| Formula | System | Method | Remark | Result |
|---|---|---|---|---|
| substrate-free ZrO2 film 2 cation layers thick, cut parallel to the (-111) plane of the monoclinic P21/c crystal | nothing adsorbed on either face | one-shot HSE06 on r2SCAN+rVV10 orbitals and geometries | this method missed its lab check; the k-mesh can miss a band edge | E_vac − E_VBM(bulk) averaged over both surfaces 7.71 eV |
| T-phase (P42/nmc) Hf0.5Zr0.5O2 (101) film with 10 layers of metal ions and vacuum on both sides | Miller indices referred to a 3.6 × 3.6 × 5.2 Å cell, alternating Hf and Zr planes, clean surface | r2SCAN+rVV10 | not checked against measurements; the k-mesh can miss a band edge | mean ionization potential (IP) of the top and bottom surfaces 7.13 eV; electron affinity averaged over both surfaces 2.77 eV; theoretical band gap (counting any surface states) 4.36 eV |
| T-phase (P42/nmc) HfO2 (100) film with 8 layers of metal ions and vacuum on both sides | hkl in the 3.6 × 3.6 × 5.2 Å cell setting, 1×2 surface supercell, pristine surfaces | r2SCAN+rVV10 | not checked against measurements; it may have no barrier to the lower form; only metastable; the k-mesh can miss a band edge | ionisation potential referenced to the higher of the two faces' vacuum levels 6.18 eV; lower of the two faces' vacuum levels minus the valence band edge energy 5.71 eV; higher-vacuum-level-side electron affinity 2.44 eV; depth of the conduction band minimum below the lower of the two surface vacuum levels 1.97 eV; theoretical band gap (counting any surface states) 3.75 eV |
| a free-standing (001) film of 6 cation layers cut from θ (C2/m) Al2O3 | indexed on a 11.8 × 2.9 × 5.6 Å cell, 2×1 cell, with 3 HF taken up on each face per 34 Å² cell | r2SCAN+rVV10 | the same calculation in HSE06 missed its lab check; some molecules are loosely bound and turn easily; sensitive to the arrangement of H; the k-mesh can miss a band edge | E_vac − E_VBM(bulk) averaged over both surfaces 8.51 eV |
| freestanding (110)-oriented cubic fluorite CeO2 (Fm-3m) film 8 cation layers thick | uncapped, biaxial strain: -2% | HSE06 on r2SCAN+rVV10 geometries | not checked against measurements; the k-mesh can miss a band edge | mean ionization potential (IP) of the top and bottom surfaces 5.55 eV; electron affinity averaged over both surfaces 2.46 eV; theoretical band gap (counting any surface states) 3.08 eV |
| freestanding ZnO thin film with (11-20) orientation and 10 cation layers derived from the wurtzite structure (P63mc) | 29 Å² surface cell, 1 NH3 added to each of the top and bottom faces | r2SCAN+rVV10 | not checked against measurements; sensitive to the arrangement of H; the k-mesh can miss a band edge | mean ionization potential (IP) of the top and bottom surfaces 4.33 eV; electron affinity averaged over both surfaces 2.84 eV; theoretical band gap (counting any surface states) 1.49 eV |
| a free-standing (11-20) film of 8 cation layers cut from hexagonal (P-3m1) La2O3 | indexed on a 3.9 × 3.9 × 6.1 Å cell, bare | HSE06 on r2SCAN+rVV10 geometries | not checked against measurements; the k-mesh can miss a band edge | mean ionization potential (IP) of the top and bottom surfaces 4.66 eV; electron affinity averaged over both surfaces 0.86 eV; theoretical band gap (counting any surface states) 3.79 eV |
| freestanding anatase (I41/amd) TiO2 (100) slab with 8 cation layers | 2×1 cell, with 2 × (O replaced by 2 F) on each face per 72 Å² cell | r2SCAN+rVV10 | not checked against measurements; the k-mesh can miss a band edge | mean ionization potential (IP) of the top and bottom surfaces 8.71 eV; electron affinity averaged over both surfaces 5.92 eV; theoretical band gap (counting any surface states) 2.79 eV |